DFT results

Within r²SCAN, an O atom (bonded to 1 In, 1 Ga and 1 Zn; 2.58 Å from the defect) at interstitial H (charge -1; as H on metal; nearest metals Zn at 1.6 Å, In at 2.1 Å, Ga at 2.3 Å, Ga at 2.9 Å and Ga at 3.0 Å) in amorphous InGaZnO4 (cooled at 270 K/ps) (remark: such values missed their lab check; a learned potential made the glass; usually not the lowest form at this charge) is found to have a quadrupole coupling C_Q of ¹⁷O of 6.26 MHz and a field-gradient asymmetry η of 0.63.
Within PBEsol on rescaled r2SCAN geometries, I bound to the N vacancy in TiN (titanium(III) nitride) [Fm-3m] (I adjacent to 6 Ti and 12 N, including the cost of creating the N vacancy, relative to gas-phase I2 and pure nitrogen) (remark: not checked against measurements; the small cell strains the trapped impurity, raising its energy) is found to have a solution energy (without zero-point energy) of 10.80 eV and a solution energy (with zero-point energy from r2SCAN) of 10.84 eV.
the isolated neutral Ni–Ge diatomic system (energies in the center-of-mass system, collision at zero impact parameter, lowest state found) was studied in scalar-relativistic MP2 (remark: not checked against measurements; less sure, as one determinant describes the pair poorly), where its distance of closest approach (at 100 eV) equals 0.989 Å.
an MFM capacitor at 0 V (ferroelectric: tetragonal P4mm KNbO3 (001), both electrodes: Pd (001)) (16 cation planes thick, ending in NbO2 below and KO above, fcc Pd strained to fit the film, abrupt single-domain model, polarized toward the top interface, planes counted from the interface that the polarization points away from) was studied in r2SCAN+rVV10 (remark: not checked against measurements), where its mean cation Bader charge in cation plane 7 equals 2.84 e, its mean cation Bader charge in cation plane 8 equals 0.83 e, its mean cation Bader charge in cation plane 9 equals 2.84 e, its mean cation Bader charge in cation plane 10 equals 0.83 e, its mean cation Bader charge in cation plane 11 equals 2.84 e and its mean cation Bader charge in cation plane 12 equals 0.83 e.
Within RPBE//r2SCAN+rVV10, the reaction H2S(g) → S(surface) + H2(g) on initially bare Cu(111), after adsorbing 6.1 S per nm² (0.66 nm² cell) (remark: r2SCAN+rVV10 missed its lab check) is found to have a mean reaction energy (from zero up to this coverage) of -0.61 eV.
SiHCH3* → CH3* + SiH* on Si-terminated NbSi2(10-12) was studied in optB88-vdW//rev-vdW-DF2 (remark: not checked against measurements), where its reaction energy (each species adsorbed separately) equals -0.13 eV.
CH2NC adsorbed on Si-terminated IrSi(011) (axes b < a < c) was studied in r2SCAN+rVV10//rev-vdW-DF2 (remark: the same calculation in rev-vdW-DF2 missed its lab check), where its formation energy (against CH4(g), NH3(g) and H2(g)) equals 3.22 eV.
A Si atom (bonded to 3 O at 1.61 to 1.63 Å and 1 Si at 2.63 Å; 1.5 Å from the defect's centre; 3.4 Å into the amorphous SiO2 from the interface) at an O vacancy (charge 0; 2.7 Å into the amorphous SiO2 from the interface) in a stack of SiO2 on the Si3N4 substrate was studied in HSE (remark: one small model of the interface), where its intrinsic-atomic-orbital (IAO) charge of Si (ground state) equals 1.40 e.
The N interstitial in Co (cobalt metal) [P63/mmc] (1 bar N2 atmosphere, ferromagnetic host, assuming solid solution only with no compound formed) was studied in PBEsol on rescaled RPBE geometries (remark: the same calculation in RPBE missed its lab check on heats of solution), where its log10 of the solubility in N atoms per host atom (100 °C) equals -6.0, its log10 of the solubility in N atoms per host atom (400 °C) equals -5.4 and its log10 of the solubility in N atoms per host atom (800 °C) equals -5.0.
An In atom (with a share of the trapped electrons; neighbours O at 2.23, 2.36 and 2.37 Å; nearest metal Ga at 3.01 Å; 3.85 Å from the defect) at interstitial H (charge -1; as a hydroxyl; nearest metals Ga at 2.4 Å, Ga at 2.5 Å, Ga at 2.5 Å, Ga at 2.7 Å and In at 3.3 Å) in amorphous multicomponent oxide with In, Ga and Zn cations in a mole ratio of 1:3:2 was studied in HSE06 on r2SCAN geometries (remark: such values missed their lab check, which had only other elements; a learned potential made the glass; it may ionize in a larger cell; metals trap two of the electrons, and in HSE06 such forms are almost never as stable as charge +1), where its quadrupole coupling C_Q of ¹¹⁵In equals 251 MHz and its field-gradient asymmetry η equals 0.76.
the gas-phase reaction Al(CH3CH(CH3)O)(C2H5)2 → Al(C2H5)2(CH3) + CH3CHO was studied in transition-state theory on PBE0-D3(BJ) with Lindemann falloff (remark: the same calculation in ωB97M-V missed its lab check on main-group rates; the saddle lies below the separated products), where its log10 of the rate constant in s⁻¹ (300 °C, in 100 Pa of N2) equals -1.0.
A Zn atom (bonded to 3 O; to 4 O without the defect; 2.58 Å from the defect) at an O vacancy (charge 0; the missing O was bonded to 1 In and 3 Zn; nearest metals Zn at 1.6 Å, Zn at 1.7 Å, In at 2.2 Å, Zn at 2.6 Å and Zn at 3.1 Å) in amorphous In-Zn-O with In:Zn = 1:5 was studied in LAK on r2SCAN geometries (remark: such values missed their lab check; a learned potential made the glass), where its quadrupole coupling C_Q of ⁶⁷Zn equals 41.4 MHz.
The etch step (*O)2SiF2 + CH3F(g) → (*O)SiF3 + *OCH3 (CH3F breaking the Si-O back bond; once the site has reacted with 1 HF) on amorphous SiO2 with 4.1 OH per nm² (at the Si that starts bonded to F at 1.57, F at 1.58, O at 1.60 and O at 1.61 Å, whose 1.61 Å bond breaks, 1.45 nm² cell) was studied in r2SCAN+rVV10 (remark: not checked against measurements; one patch of a glass that a learned potential made; one site of one small amorphous model; the surface is metastable, as it has a lower form), where its adsorption energy before reaction (negative if bound) equals -0.42 eV, its reaction energy (from the separated reactants to the product) equals -0.49 eV and its reaction energy (from the separated reactants to the product, at the best site found) equals -0.65 eV.
Within binary-encounter-Bethe (BEB) theory on Hartree-Fock orbitals with an ωB97M-V threshold, gaseous AsMe3 (name: trimethylarsine) (remark: not checked against measurements) is found to have a total electron-impact ionization cross section at 70 eV of 13.0 Å², a total electron-impact ionization cross section at 100 eV of 12.4 Å², a total electron-impact ionization cross section at 200 eV of 9.49 Å², a total electron-impact ionization cross section at 500 eV of 5.42 Å² and a total electron-impact ionization cross section at 1000 eV of 3.25 Å².
Within transition-state theory on optB88-vdW//r2SCAN+rVV10, the reaction Ru(chd)(CO)3 → Ru(chd)(CO)2* + CO (Ru(chd)(CO)3 = tricarbonyl(1,3-cyclohexadiene)ruthenium) on a-Ta2O5 with a surface OH coverage of 4.7 per nm² (1.27 nm² slab cell, gas phase at 10 Pa) (remark: r2SCAN+rVV10 missed its lab check on sticking probabilities; a lower path may exist; one patch of a glass that a learned potential made; the slab has a lower form) is found to have a log10 of the net rate per site in s⁻¹, ignoring competing reactions (150 °C) of -5.8, a log10 of the net rate per site in s⁻¹, ignoring competing reactions (250 °C) of -4.8, a log10 of the net rate per site in s⁻¹, ignoring competing reactions (350 °C) of -4.2 and a log10 of the net rate per site in s⁻¹, ignoring competing reactions (450 °C) of -3.8.
aqueous [WO(OH)2(H2O)3]²⁺ (distorted octahedral, singlet) was studied in B3LYP-D4/C-PCM with no outer waters, where its O-H bond length of the most positive H equals 0.976 Å, its zero-point energy equals 276.8 kJ/mol and its coordination number of W equals 6.
Within r2SCAN-D4//ωB97X-D3(BJ), the gas-phase reaction e + Fe(C6H6) → C6H6⁺ + Fe + 2e (remark: not checked against measurements) is found to have a thermochemical threshold energy at 0 K of 10.23 eV.
Within r²SCAN, H_O (one H on an O site) in amorphous In-Ga-Zn oxide with In:Ga:Zn = 5:1:6 (EF = E_CBM, μ referenced to ½O2 and ½H2) (remark: a learned potential made the glass; not checked against measurements) is found to have a standard deviation over sites of the formation energy (charge +1) of 0.28 eV.
Within HSE06 (partly with r2SCAN force constants) + T-matrix, Mn incorporated on the Si sublattice in beta-trisilicon tetranitride (charge state -2, 5 unpaired electrons) (remark: not checked against measurements; the defect's scattering is probably a little low; a weak resonance can come from the cell's size; leaves out scattering by the defect's spin or reorientation; this method makes the pure crystal's conductivity far too high) is found to have a resonant phonon-scattering frequency of 4.7 THz.
The reaction C11H19O2* + H* → Hthd at a full inhibitor layer of 2,2,6,6-tetramethyl-3,5-heptanedione (enol) (bound by Hthd + OH* → C11H19O2* + H2O; 1.8 per nm²) on a-Al2O3 with a surface OH coverage of 7.2 per nm² (1.11 nm² supercell) was studied in transition-state theory on HSE06-D3(BJ)//r2SCAN+rVV10 (remark: r2SCAN+rVV10 missed its lab check on layers' densities and losses; one patch of a glass that a learned potential made; the slab has a lower form), where its Arrhenius activation energy of desorption of the gaseous product (250 °C) equals 1.26 eV and its log10 of the rate constant of desorption of the gaseous product in s⁻¹ (250 °C) equals 6.3.
Within GGA-PBEsol, Sn incorporated on the Ti sublattice in rocksalt titanium(IV) carbide [Fm-3m] (remark: not checked against measurements) is found to have a relaxation volume of 6.6 Å³, a slope of the formation energy with tensile biaxial strain in the (001) plane of -171 meV/% and a slope of the formation energy with tensile strain under uniaxial stress along [100] of -70 meV/%.
Within r²SCAN, diffusion of interstitial Mn in wurtzite gallium mononitride [P63mc] (path: the lowest for long-range travel within one plane, charge +2) (remark: a rival form or path lies close; the supercell may bias an open shell's anisotropy; not checked against measurements) is found to have a lowest principal value of the saddle's elastic dipole less the ground state's orientation average (positive if it expands the crystal) of -0.1 eV, a middle principal value of the saddle's elastic dipole less the ground state's orientation average (positive if it expands the crystal) of 0.8 eV and a highest principal value of the saddle's elastic dipole less the ground state's orientation average (positive if it expands the crystal) of 15.8 eV.
Within r²SCAN, a Zn atom (bonded to 4 O; 3.73 Å from the defect) at an O vacancy holding one H (charge -1; as H on metal; the missing O was bonded to 4 Zn; nearest metals Zn at 1.5 Å, Zn at 1.7 Å, In at 2.1 Å, Zn at 2.7 Å and Zn at 3.3 Å) in amorphous In-Ga-Zn oxide (In:Ga:Zn = 1:1:4) (remark: such values missed their lab check; a learned potential made the glass; it may ionize in a larger cell; metals trap two of the electrons, and in HSE06 such forms are almost never as stable as charge +1) is found to have a quadrupole coupling C_Q of ⁶⁷Zn of -20.7 MHz and a field-gradient asymmetry η of 0.49.
Within CCSD(T)//ωB97X-D3(BJ), the reaction PBr(g) + e⁻ → P⁺(g) + Br⁻(g) + e⁻ (remark: not checked against measurements) is found to have a thermochemical threshold energy at 0 K of 9.83 eV.
Within transition-state theory on r2SCAN+rVV10 (no better than guessing on published processes), the initial uptake of Hf(NO3)4 with no inhibitor on bare W(110) versus amorphous Si3N4 with 4.3 NH2 and 4.3 NH per nm² (precursor partial pressure 10 Pa) (remark: this method missed its lab check on sticking probabilities; first steps on ideal surfaces, not a film's selectivity; one patch of a glass that a learned potential made; the slab has a lower form; this approach missed its lab check on selectivity; uptake on Si3N4 may be too high; uptake on W(110) may be too high) is found to have a log10 of the uptake rate on W(110) over that on Si3N4 (150 °C) of 0.0, a log10 of the uptake rate on W(110) over that on Si3N4 (250 °C) of 0.7 and a log10 of the uptake rate on W(110) over that on Si3N4 (350 °C) of 1.7.
An O atom (of a hydroxyl; neighbours Ga at 1.85 Å (which has 4 O), Ga at 1.94 Å (5 O); H at 1.008 Å; 1.01 Å from the defect) at interstitial H (charge +1; as a hydroxyl; nearest metals Ga at 2.2 Å, Ga at 2.3 Å, Ga at 2.6 Å, Ga at 2.9 Å and Ga at 2.9 Å) in Ga2O3 in the amorphous phase was studied in LAK on r2SCAN geometries (remark: such values missed their lab check; a learned potential made the glass; includes a lasting rearrangement of the glass), where its quadrupole coupling C_Q of ¹⁷O equals 4.64 MHz and its field-gradient asymmetry η equals 0.73.
one C atom replacing one Si atom 0.6 Å under the Si-terminated (111) face of TiSi2 in the C54 structure (a < b < c setting) was studied in r2SCAN+rVV10 on rescaled rev-vdW-DF2 geometries (remark: the same calculation in rev-vdW-DF2 missed its lab check on pure metals; the clean surface is partly reconstructed; a host atom moved far off its site), where its substitution energy (C taken from gaseous CH4 minus 2 H2, Si returned to solid Si) equals 2.50 eV and its segregation energy (from the like site 4.4 Å deep, negative if this site is favored) equals -1.52 eV.
Within B2GP-PLYP-D3(BJ)//ωB97X-D3(BJ), the gas-phase dissociative electron attachment e⁻ + GaMe2(OH2) → GaMe(OH2) + CH3⁻ (remark: not checked against measurements) is found to have a thermochemical threshold energy at 0 K of 1.52 eV.
Within rev-vdW-DF2, CH3C(O)O(ads) → CH2C(O)O(ads) + H(ads) on the Mo(110) surface (remark: not checked against measurements) is found to have a reaction energy (each species adsorbed separately) of -0.21 eV.
Within r2SCAN-D4//PBE0-D3(BJ), the gas-phase reaction Al(CH3CH(CH2)CH3)2Cp → AlCp + CH3CH(CH3)CH2CH2CH(CH3)CH3 (remark: not checked against measurements) is found to have a reaction enthalpy at 298 K of 46.3 kJ/mol.
An O atom (bonded to 3 In and 1 Ga; 2.97 Å from the defect) at an O vacancy holding one H (charge +1; as H on metal; the missing O was bonded to 2 In and 1 Ga; nearest metals Ga at 1.6 Å, In at 2.2 Å, In at 2.6 Å, In at 3.2 Å and In at 3.6 Å) in amorphous In-Ga-Zn oxide (In:Ga:Zn = 3:1:1) was studied in r²SCAN (remark: such values missed their lab check; a learned potential made the glass), where its quadrupole coupling C_Q of ¹⁷O equals -1.84 MHz and its field-gradient asymmetry η equals 0.37.
calcium and molybdenum co-doped tetragonal-phase HfO2 (P42/nmc), at 6.25% and 6.25% of cation sites, respectively (σ = 0, single SQS configuration, Hf28Ca2Mo2O64) was studied in HSE (remark: not checked against measurements; the tetragonal cell is distorted, and is tetragonal only on average), where its shortest edge of the pseudocubic cell equals 5.087 Å, its middle edge of the pseudocubic cell equals 5.117 Å and its longest edge of the pseudocubic cell equals 5.180 Å.